Simulation summary

DFT (r2SCAN) run on Ca2Mg5Pt3 [Cmc21, #36] finished: electronic density of states at the Fermi level N(EF) = 0.42 per eV per atom
DFT (r2SCAN) run on Sr2Zn4InGe3 [P-4m2, #115] finished: ⟨ε2^inter⟩ (800–2500 nm) = 17
DFT (r2SCAN) run on ErPt2 Laves phase finished: 400–700 nm absorption cross section per volume of a sphere in water in the small-particle limit = 9.7 μm²/μm³, 700–1350 nm absorption cross section per volume of a sphere in water in the small-particle limit = 5.7 μm²/μm³
DFT (r2SCAN) run on BeP2 (beryllium diphosphide) [P21/c, #14] finished: avg. Bader vol. (Be) = 2.3 Å³, avg. Bader vol. (P) = 23.2 Å³
r²SCAN shifted to the HSE06 gap run on Mg3CrN3 [P63/mmc] finished: ordinary refractive index at 589 nm = 2.14, refractive index along the c axis at 589 nm = 5.77
hybrid DFT (HSE06) run on K3PaPu3Se8 [R-3m, #166] finished: calculated lowest direct bandgap = 1.87 eV
r²SCAN+rVV10 run on Ag2GaSe3 [Cc, #9] finished: avg. Bader vol. (Ag) = 22.5 Å³, avg. Bader vol. (Ga) = 14.7 Å³, avg. Bader vol. (Se) = 29.6 Å³
DFT (r2SCAN) run on TaCo4B2 [Cmmm, #65] finished: B quadrupolar coupling constant CQ (absolute value) = 0.327 MHz, frequency of the uppermost B NQR line = 0.165 MHz
DFT (r2SCAN) run on LaCoP [P63/mmc] (remark: metallic, and in good metals electrons carry most of the heat) finished: Pugh ratio (K/G) = 2.35, vl = 5.05 km s⁻¹, vt = 2.63 km s⁻¹, average speed of sound = 2.95 km s⁻¹, T_Debye = 328 K, amorphous limit of the lattice thermal conductivity = 0.80 W/m·K
r²SCAN+rVV10 run on KCuCm2Se4 [Cmcm, #63] finished: net magnetisation = 0.00 μB per formula unit
r²SCAN+rVV10 run on Rb2CaCdSb2 [Ibam, #72] finished: average volume per atom = 36.7 A^3/atom
DFT (r2SCAN) run on AgAuCr2Se4 [P-6m2] finished: net magnetization = 0.00 μB/atom
DFT (r2SCAN) run on Sr3Ni4Ir2 [C2/m] finished: intraband plasma frequency = 2.26 eV, root mean square (RMS) electron velocity on the Fermi surface = 2.71 ×10⁵ m/s, ρ0λ product = 31.5 ×10⁻¹⁶ Ω m², lowest plasma frequency ωp = 0.77 eV, ħω_p (max) = 3.57 eV, figure of merit ρλ along the optimal transport axis = 13.5 ×10⁻¹⁶ Ω m²
DFT (r2SCAN) run on AuRh2S4 [Fd-3m, #227] finished: real part of the dielectric function at 633 nm = 9.0, Im(ε) at 633 nm = 13
DFT (r2SCAN) run on Pb3Al2F12 [P21/c, #14] finished: calculated electronic band gap = 5.75 eV
DFT (r2SCAN) run on SmRuGe [Pnma, #62] finished: 400–700 nm absorption cross section per volume of a sphere in water in the small-particle limit = 13 μm²/μm³, 700–1350 nm absorption cross section per volume of a sphere in water in the small-particle limit = 4.9 μm²/μm³